DFT results

We ran DFT (PBEsol) on the band of the O-H stretch of hydrogen-bonded OH bonded to Si (the lower in wavenumber of 2 such; one mode per cell) at the reacting site after the step Hf-O-H* + AlMe3 → Hf-O-AlMe2* + CH4 (earlier: HfCl4 binds at O-H and loses Cl as HCl, then H2O replaces the grafted group's Cl with OH, releasing HCl (three times)) on α-cristobalite SiO2(101) with 4.9 single silanols per nm² (1.6 nm² cell) (remark: not checked against measurements; the product may have lower forms; rough, from few k-points) and found that its integrated IR absorption intensity per cell, summed over both in-plane polarisations is 1400 km/mol.
We ran r2SCAN+rVV10 on the band of the bend of OH bonded to two Hf (the higher in wavenumber of 2 such; 3 modes per cell) at the reacting site before the step O-H* + TaCl5 → O-TaCl4* + HCl on hydroxylated m-HfO2(-111) with 2.3 terminal and 2.3 bridging OH groups per nm² (cell covering 1.3 square nanometres) (remark: not checked against measurements) and found that its IR intensity per cell from the dynamic dipole normal to the surface is 3.8 km/mol.
When the band of the wag of CH2 bonded to C and three Ru (2 modes per cell) at the reacting site after the step ZnEt* → Zn* + Et* (earlier: ZnEt2 dissociates at its bond to Et) on clean Ru(0001) (cell covering 1.0 square nanometres) is calculated with rev-vdW-DF2 (remark: not checked against measurements; the product may have lower forms), the IR intensity per cell from the dynamic dipole normal to the surface is 0.9 km/mol.
We ran rev-vdW-DF2 on the band of the Ga-N stretch of NH2 bonded to Ga (one mode per cell) at the reacting site after the step N-H* + SiMe3(NMe2) → N-SiMe3* + HNMe2 on GaN(10-10) with all Ga on-top sites singly occupied by NH2 and all N on-top sites by H (cell covering 1.0 square nanometres) (remark: not checked against measurements; the product may have lower forms) and found that its IR intensity per cell from the dynamic dipole normal to the surface is 9.4 km/mol.
We ran r2SCAN+rVV10 on the band of the N-H stretch of hydrogen-bonded NH bonded to two Si (the higher in wavenumber of 2 such; one mode per cell) at the reacting site before the step N-H* + N-Hf(NH2)3* → (N)2Hf(NH2)2* + NH3 (earlier: HfCl4 binds at N-H and loses Cl as HCl, then NH3 replaces the grafted group's Cl with NH2, releasing HCl (three times)) on β-Si3N4(0001) with surface densities of 6.0 nm⁻² for NH2 and 6.0 nm⁻² for NH (cell covering 1.5 square nanometres) (remark: not checked against measurements) and found that its IR intensity per cell from the dynamic dipole normal to the surface is 20 km/mol.
When the band of the bend of OH bonded to two Al (mixed with the bend of OH bonded to two Al and Hf; the 3rd highest in wavenumber of 3 such; one mode per cell) at the reacting site before the step O-H* + (O)2HfCl2* → (O)3HfCl* + HCl (earlier: HfCl4 binds at O-H and loses Cl as HCl, then the grafted group loses Cl as HCl to another O-H) on OH-terminated α-Al2O3(0001) with 15.3 bridging OH nm⁻² (cell covering 1.4 square nanometres) is calculated with DFT (PBEsol) (remark: not checked against measurements), the IR intensity per cell from the dynamic dipole normal to the surface is 3.5 km/mol.
We ran r2SCAN+rVV10 on the band of the rock of CH3 bonded to Al and Ir (the lower in wavenumber of 2 such; one mode per cell) at the reacting site before the step Cl* + AlMe2* → AlMe2Cl (earlier: AlMe2Cl monomer dissociates at its bond to Cl) on clean Ir(111) (cell covering 1.0 square nanometres) (remark: not checked against measurements) and found that its IR intensity per cell from the dynamic dipole normal to the surface is 11 km/mol.
When the band of the umbrella of SnH3 bonded to Si (one mode per cell) at the reacting site after the step SnH4(g) → SnH3* + H* (at two bonded surface atoms (bare Si and bare Si)) on H/Si(110) (H-capped everywhere but the reacting site) (cell covering 1.3 square nanometres) is calculated with DFT (PBEsol) (remark: not checked against measurements; the product may have lower forms; rough, from few k-points), the integrated IR absorption intensity per cell, summed over both in-plane polarisations is 150 km/mol.
When the band of the bend of OH bonded to Ga and In (the higher in wavenumber of 2 such; one mode per cell) at the reacting site before the step O-H* + O-SiMe2(NMe2)* → (O)2SiMe2* + HNMe2 (earlier: SiMe2(NMe2)2 binds at O-H and loses NMe2 as HNMe2) on amorphous InGaZnO4 surface carrying 6.9 × 10¹⁴ OH/cm² (cell covering 1.2 square nanometres) is calculated with DFT (PBEsol) (remark: not checked against measurements; one small patch, and a learned potential made the glass), the IR intensity per cell from the dynamic dipole normal to the surface is 6.0 km/mol.
When the band of the antisymmetric Si-C stretch of CH3 bonded to Si (mixed with the rock of CH3 bonded to Si; 2 modes per cell) at the reacting site after the step SiMe3(NMe2) → SiMe3* + NMe2* on clean Rh(111) (cell covering 1.0 square nanometres) is calculated with r2SCAN+rVV10 (remark: not checked against measurements; the product may have lower forms), the IR intensity per cell from the dynamic dipole normal to the surface is 0.3 km/mol.
We ran r2SCAN+rVV10 on the band of the Ge-H stretch of GeH bonded to three Ge (2 modes per cell) at the reacting site after the step GeH4(g) → GeH3* + H* (at two bonded surface atoms (bare Ge and bare Ge)) on H/Ge(110) (H-capped everywhere but the reacting site) (cell covering 1.4 square nanometres) (remark: not checked against measurements; the product may have lower forms) and found that its IR intensity per cell from the dynamic dipole normal to the surface is 25 km/mol.
When the band of the skeletal bend at CH bonded to two C and two Mo (the lower in wavenumber of 2 such; 2 modes per cell) at the reacting site before the step C5H5* + H* → CpH (earlier: CpH dissociates at a bond to H) on clean Mo(110) (cell covering 1.1 square nanometres) is calculated with rev-vdW-DF2 (remark: not checked against measurements), the IR intensity per cell from the dynamic dipole normal to the surface is 0.0 km/mol.